{"formula": "TaN (tantalum nitride)", "sg": "P-62m, #189", "case": "bismuth impurity atoms dissolved, element-rich limits at μ_i = μ_i(pure element) or where a vacancy formation energy reaches zero, other compounds neglected", "xc": "optB86b-vdW on r2SCAN geometries", "remark": "the same calculation in r2SCAN missed its lab check; may not be converged with the cell's size; this route is in doubt", "equilibrium activation energy of diffusion by Ta vacancies, from its most stable site (Ta-rich) [eV]": 7.46, "equilibrium activation energy of diffusion by Ta vacancies, from its most stable site (N-rich) [eV]": 4.78}